alpha-quartz SiO2 (P3221), interstitial F next to interstitial H, charge 0, atom: F with 1 Si at 1.62 Å, part of the defect by PBEsol ΔSCF on r2SCAN geometries (remark: such values missed their lab check, which had only other elements) -> core-level F 1s binding-energy shift (relative to F on O's site at charge +1) -4.61 eV
clean NiAl(110), F atom (in F5W; bonded to W, and to Al of the surface; F-W 2.07 Å, F-surface Al 1.87 Å; one of 2 alike) of reacted WF6 (split into F5W (on Al and Ni) and F (on Al)), coverage 1.08 per nm² by PBEsol ΔSCF on r2SCAN+rVV10 geometries (remark: not checked against measurements; other products may be lower) -> core-level F 1s binding-energy shift (relative to F bonded to W in gaseous WF6, after adding the adsorbate-free surface's work function) -3.16 eV
4H-SiC (P6<sub>3</sub>mc, no. 186), fluorine atom occupying a carbon lattice site next to a fluorine interstitial defect, 4H polytype, charge +2, on the C site with 4 Si at 1.89 Å, atom: F with 2 Si at 1.76 to 1.77 Å and 1 F at 2.03 Å, part of the defect by HSE06 ΔSCF on r2SCAN geometries (remark: such values missed their lab check, which had only other elements) -> core-level F 1s binding-energy shift (relative to F on C's site at charge +1) 0.72 eV
bare, unpassivated (-111) surface of the monoclinic polymorph of ZrO<sub>2</sub>, F atom (in F5W; bonded to W; 2.6 Å above the adsorbate-free surface's top heavy atom; one of 2 alike) of reacted WF6 (split into F5W (on O and Zr) and F (on Zr)), coverage 0.75 per nm² by HSE06 ΔSCF on r2SCAN+rVV10 geometries (remark: not checked against measurements; other products may be lower) -> core-level F 1s binding-energy shift (relative to F bonded to W in gaseous WF6) -3.70 eV
hydroxylated α-Al<sub>2</sub>O<sub>3</sub> (0001) facet with bridge-bonded OH at a surface concentration of 15.3/nm², F atom (in F5W; bonded to W; accepting an H bond from O; one of 4 alike) of the adsorbed product of the step O-H* + WF6 → O-WF5* + HF, coverage 0.73 per nm² by r2SCAN ΔSCF on r2SCAN+rVV10 geometries (remark: not checked against measurements; the product may have lower forms) -> core-level F 1s binding-energy shift (relative to F bonded to W in gaseous WF6) -3.45 eV, initial-state part of the F 1s shift (relative to F bonded to W in gaseous WF6) -2.49 eV, final-state (screening) part of the F 1s shift (relative to F bonded to W in gaseous WF6) -0.96 eV
Si(100)-(2×1) slab with one OH at the same end of every dimer in a row and one H at the opposite end, F atom (in CHF2; bonded to C; one of 2 alike) of reacted CF2 (turned into CHF2 (with H from the slab, on O)), coverage 0.85 per nm² by HSE06 ΔSCF on r2SCAN+rVV10 geometries (remark: not checked against measurements; other products may be lower) -> core-level F 1s binding-energy shift (relative to F bonded to C in gaseous CF2) -4.07 eV
wurtzite ZnO (P6<sub>3</sub>mc, no. 186), fluorine atom occupying an oxygen lattice site next to a magnesium atom occupying a zinc lattice site, charge +1, atom: F with 1 Mg at 1.97 Å and 3 Zn at 2.21 to 2.27 Å, part of the defect by HSE06 ΔSCF on r2SCAN geometries (remark: such values missed their lab check, which had only other elements) -> core-level F 1s binding-energy shift (relative to F on O's site at charge +1) 0.36 eV
bare Pnma-NiSi(010) (shortest cell edge along b), F atom (bonded to C; one of 2 alike) of intact adsorbed CF2, coverage 0.89 per nm² by r2SCAN ΔSCF on r2SCAN+rVV10 geometries (remark: not checked against measurements; the thin slab distorts; the surface is metastable, as it has a lower form; at best metastable, as a reacted form is lower; a bond of the surface opens) -> core-level F 1s binding-energy shift (relative to F bonded to C in gaseous CF2, after adding the adsorbate-free surface's work function) -4.82 eV, initial-state part of the F 1s shift (relative to F bonded to C in gaseous CF2, after adding the adsorbate-free surface's work function) -1.61 eV, final-state (screening) part of the F 1s shift (relative to F bonded to C in gaseous CF2, after adding the adsorbate-free surface's work function) -3.21 eV
bare, unpassivated (001) surface of the monoclinic polymorph of HfO<sub>2</sub>, F atom (in F5W; bonded to W, and to Hf of the surface; F-W 1.93 Å, F-surface Hf 2.39 Å) of reacted WF6 (split into F5OW (with O from the slab, on Hf) and F (on Hf)), coverage 0.95 per nm² by HSE06 ΔSCF on r2SCAN+rVV10 geometries (remark: not checked against measurements; the surface is metastable, as it has a lower form; other products may be lower) -> core-level F 1s binding-energy shift (relative to F bonded to W in gaseous WF6) -1.05 eV
clean RuAl(110), F atom (bonded to Mo, and to Al of the surface; F-Mo 2.09 Å, F-surface Al 1.85 Å; one of 2 alike) of intact adsorbed MoF6, coverage 1.00 per nm² by r2SCAN ΔSCF on r2SCAN+rVV10 geometries (remark: not checked against measurements; partly dissociated, with a bond stretched by over 18%; at best metastable, as a reacted form is lower) -> core-level F 1s binding-energy shift (relative to F bonded to Mo in gaseous MoF6, after adding the adsorbate-free surface's work function) -3.61 eV, initial-state part of the F 1s shift (relative to F bonded to Mo in gaseous MoF6, after adding the adsorbate-free surface's work function) -1.30 eV, final-state (screening) part of the F 1s shift (relative to F bonded to Mo in gaseous MoF6, after adding the adsorbate-free surface's work function) -2.31 eV
O-terminated TiN(111) (1 ML of O on the sites of the next N layer, with H on one third of the O atoms), F atom (in F4S, which has no bond to the surface; bonded to S; one of 2 alike) of reacted SF6 (split into F4S (with no bond to the surface) and 2 × F (on Ti)), coverage 1.08 per nm² by PBEsol ΔSCF on r2SCAN+rVV10 geometries (remark: not checked against measurements; an idealized termination; other products may be lower; a charge-transfer final state, so the main line may lie higher) -> core-level F 1s binding-energy shift (relative to F bonded to S in gaseous SF6, after adding the adsorbate-free surface's work function) -3.90 eV
β-Si3N4(0001) with 6.0 NH2 and 6.0 NH per nm², F atom (in C2F3O2, which has no bond to the surface; bonded to C; one of 3 alike) of reacted CF3COOH (split into C2F3O2 (with no bond to the surface) and H (on N)), coverage 0.67 per nm² by r2SCAN ΔSCF on r2SCAN+rVV10 geometries (remark: not checked against measurements; other products may be lower) -> core-level F 1s binding-energy shift (relative to F bonded to C in gaseous CF3COOH) -2.53 eV, initial-state part of the F 1s shift (relative to F bonded to C in gaseous CF3COOH) -1.52 eV, final-state (screening) part of the F 1s shift (relative to F bonded to C in gaseous CF3COOH) -1.01 eV